r²SCAN on r²SCAN+rVV10 geometries predicts that a C atom (bonded to 3 H and O) of intact adsorbed MeOH on Mo(110) surface with a 1/2 ML (2×1) oxygen overlayer in threefold sites (surface concentration Γ = 0.89 nm⁻²) has a Bader charge of C (ground state) of 0.38 e, a Bader charge of C (with the core hole, counting its charge) of -0.68 e and an adsorbate's gain of Bader electrons with the core hole (which overstates the charge transfer) of 0.41. r²SCAN on r²SCAN+rVV10 geometries predicts that a C atom (in C2H4O; bonded to H, O and C, and to O of the surface) of reacted MeCHO (turned into C2H5O2 (with OH from the slab, on Si)) on low-cristobalite SiO2 (101) facet terminated by single silanols at 4.9/nm² (surface concentration Γ = 0.61 nm⁻²) (remark: other products may be lower) has a Bader charge of C (ground state) of 1.05 e, a Bader charge of C (with the core hole, counting its charge) of -0.03 e and an adsorbate's gain of Bader electrons with the core hole (which overstates the charge transfer) of 0.63. r²SCAN on r²SCAN+rVV10 geometries predicts that a C atom (bonded to 2 H, C and S) of intact adsorbed BuSH on Ru(0001), with a quarter layer of O in hcp hollows (2×2) (coverage 0.99 per nm²) has a Bader charge of C (ground state) of -0.09 e, a Bader charge of C (with the core hole, counting its charge) of -1.07 e and an adsorbate's gain of Bader electrons with the core hole (which overstates the charge transfer) of 0.57. r²SCAN on r²SCAN+rVV10 geometries gives a C atom (bonded to 2 H and 2 C; one of 2 alike) of intact adsorbed tricarbonyl(1,3-cyclohexadiene)ruthenium on pristine TiN (100) facet (surface concentration Γ = 0.86 nm⁻²) (remark: the hole is probably overscreened in this small cell; a charge-transfer final state, so the main line may lie higher) a Bader charge of C (with the core hole, counting its charge) of -1.07 e and an adsorbate's gain of Bader electrons with the core hole (which overstates the charge transfer) of 0.63. r²SCAN on r²SCAN+rVV10 geometries predicts that a C atom (bonded to 2 H, C and S) of intact adsorbed BuSH on amorphous HfO2 with 6.7 OH groups/nm² (surface concentration Γ = 0.84 nm⁻²) (remark: one small patch, and a learned potential made the glass) has a Bader charge of C (ground state) of -0.09 e, a Bader charge of C (with the core hole, counting its charge) of -1.09 e and an adsorbate's gain of Bader electrons with the core hole (which overstates the charge transfer) of 0.14. r²SCAN on r²SCAN+rVV10 geometries gives a C atom (in a molecule with no bond to the surface; bonded to H and 2 O) of intact adsorbed HCOOH on surface-hydroxylated (0001) α-Al2O3 (areal density of bridging OH = 15.3 nm⁻²) (surface concentration Γ = 0.73 nm⁻²) a Bader charge of C (ground state) of 1.66 e. r²SCAN on r²SCAN+rVV10 geometries predicts that a C atom (in CH3; bonded to 3 H, and to Si of the surface) of reacted Pt(MeCp)Me3 (split into C8H13Pt (on Si) and CH3 (on Si)) on unpassivated silicon (100) in the p(2×2) tilted-dimer structure (surface concentration Γ = 0.85 nm⁻²) (remark: other products may be lower) has a Bader charge of C (ground state) of -0.70 e, a Bader charge of C (with the core hole, counting its charge) of -1.42 e and an adsorbate's gain of Bader electrons with the core hole (which overstates the charge transfer) of 0.25. r²SCAN on r²SCAN+rVV10 geometries gives a C atom (in C5H7O2; bonded to O and 2 C; one of 2 alike) of reacted acetylacetone (enol) (split into C5H7O2 (on Zr) and H (on O)) on clean (-111)-oriented monoclinic ZrO2 surface (surface concentration Γ = 0.75 nm⁻²) (remark: other products may be lower) a Bader charge of C (ground state) of 0.71 e, a Bader charge of C (with the core hole, counting its charge) of -0.36 e, an adsorbate's gain of Bader electrons with the core hole (which overstates the charge transfer) of 0.20 and a range of the initial-state C 1s shifts over the like atoms (highest less lowest) of 0.08 eV.